Calculated properties

With HISS+SOC, we obtain for a N<sub>S</sub> center (next to 1 Co and 3 Ni) in FeCoNi<sub>4</sub>S<sub>8</sub> (#119) (on 1 of 16 sublattice sites) (remark: doubtful: the run may have ended in a false, metastable or unconverged electronic or spin state) a DOS near E<sub>F</sub> (about ±0.4 eV) of 0.319 states/eV per atom.

Calculations on the (100) face of MnZn<sub>2</sub>N<sub>3</sub> (#36) (9.4 Å thin film) with DFT-r2SCAN (remark: not the ground state) yield a γ<sub>surf</sub> of 1.18 J m⁻².

With PET-OMat-S (machine-learned potential), we obtain for a Nb<sub>Hf</sub> center (14-fold site) in Hf<sub>5</sub>Fe<sub>2</sub>Au (#140) (on 1 of 20 sublattice sites) a ΔE<sub>sub</sub> of 0.72 eV.

With DFT-HSE06, we obtain for a Ga<sub>Zn</sub> center (site 1 of 2) in Mg<sub>2</sub>Hg<sub>3</sub>Zn<sub>2</sub>Te<sub>7</sub> (#1) (on 1 of 4 sublattice sites) a calculated maximum gap around the Fermi energy of 0.897 eV and a calculated electronic gap between occupied and empty levels of 0.000 eV.

Calculations on a Sc<sub>Mo</sub> center in Ba<sub>2</sub>MoCrO<sub>6</sub> (#225) (on 1 of 4 sublattice sites) with DFT-r2SCAN yield a DOS near E<sub>F</sub> (about ±0.4 eV) of 0.106 states/eV per atom, a spin polarisation of the electronic states near the Fermi level of -74.13 %, a cell spin magnetic moment of 11 Bohr magnetons and a highest spin moment of any atom of 2.457 Bohr magnetons.

Calculations on rubidium calcium trichloride (#161) with HISS yield a calculated maximum gap around the Fermi energy of 7.291 eV and a calculated electronic gap between occupied and empty levels of 7.291 eV.

With HISS, we obtain for the (001) face of Ti<sub>5</sub>MnIr<sub>6</sub> (#10) (19.8 Å thin film) (remark: not the ground state) a magnetization M of 0.34 μB/atom.

Calculations on the (110) face of Y<sub>5</sub>RuAg<sub>4</sub> (#123) (9.9 Å thin film) with DFT-HSE06 yield a calculated E<sub>gap</sub> of 0.00 eV.

With DFT-HSE06, we obtain for a Si<sub>Sn</sub> center in Sr<sub>3</sub>Sn<sub>2</sub>O<sub>7</sub> (#63) (12.5% Si substitution) a calculated maximum gap around the Fermi energy of 4.005 eV and a calculated electronic gap between occupied and empty levels of 4.005 eV.

With PET-OMat-S (machine-learned potential), we obtain for Pd<sub>4</sub>Ni<sub>2</sub>Ge<sub>2</sub>Si (#38) a ΔE<sub>f</sub> of -0.53 eV per atom.

Calculations on the (010) face of Hg<sub>4</sub>ZnSe<sub>4</sub>Te (#44) (8.7 Å thin film) with PBEsol+D3(BJ) (remark: doubtful: it includes the strain energy of another functional's geometry) yield a γ<sub>surf</sub> of 0.49 J m⁻².

With PBEsol+D3, we obtain for the (11-20) face of CdAlAsSe (#160) (6.2 Å thin film) a calculated minimum vertical band gap of 1.125 eV.

With rVV10, we obtain for a free-standing 2D crystal of ordered MoS0.5Se0.5Te (#8) (3 monolayers) (remark: doubtful) an EA of 4.47 eV.

Calculations on the (11-20) face of YTlSSe (#186) (4.0 Å thin film) with DFT-r2SCAN yield a calculated minimum vertical band gap of 2.943 eV.

Calculations on SrCa3Pd2Ni2As8 (Cm) with DFT-PBEsol yield a ΔE<sub>f</sub> of -0.74 eV per atom.

With r2SCAN+rVV10, we obtain for P substituting for Se (site 3 of 4) in TiMo3Se8 (Pmm2) (1 in 16) a cell parameter a of 3.342 Å, a b-axis length of 12.76 Å, a unit cell dimension c of 5.826 Å, an average bond length at the dopant site (3 nearest neighbors) of 2.395 Å and an atomic volume change ΔΩ/Ω<sub>0</sub> of -0.947 %.

With MS-B86bl, we obtain for an Ag<sub>Fe</sub> center in L12 Fe<sub>3</sub>Ge (on 1 of 24 sublattice sites) a DOS near E<sub>F</sub> (about ±0.4 eV) of 0.648 states/eV per atom, a spin polarisation of the electronic states near the Fermi level of -22.28 %, a cell spin magnetic moment of 50.65 Bohr magnetons and a highest spin moment of any atom of 2.321 Bohr magnetons.

Calculations on Ni<sub>7</sub>PdCu<sub>4</sub>Sn<sub>4</sub> (#47) with MACE-MPA-0 (machine-learned potential) yield a ΔE<sub>f</sub> of -0.13 eV per atom.

Calculations on the (11-20) surface of In4GaAsSb4 (R3m) (9.0 Å film) with HSEsol (remark: doubtful: this k-mesh is coarse for a metal) yield an ionization potential of 5.00 eV.

Calculations on Ag5Cu (P4/mmm) with EAM (force field) yield an average volume per atom of 16.4 A^3/atom.

With DFT-r2SCAN, we obtain for the (010) face of CuInSTe (#9) (12.4 Å thin film) an EA of 4.08 eV.

Calculations on Ag<sub>8</sub>Al<sub>3</sub> (#12) with EAM (force field) yield a lowest optical phonon frequency at Γ (imaginary shown as negative) of 51.92 1/cm.

Calculations on ScSb<sub>3</sub>Se<sub>6</sub> (#8) with SCAN+rVV10 yield a calculated maximum gap around the Fermi energy of 0.515 eV and a calculated electronic gap between occupied and empty levels of 0.515 eV.

Calculations on the (11-20) face of FeCo<sub>3</sub>Pd<sub>2</sub> (#156) (7.8 Å thin film) with DFT-r2SCAN yield a DOS near E<sub>F</sub> (about ±0.2 eV) of 0.665 states/eV per atom, a spin polarisation of the electronic states near the Fermi level of -51.86 % and a highest spin moment of any atom of 3.218 Bohr magnetons.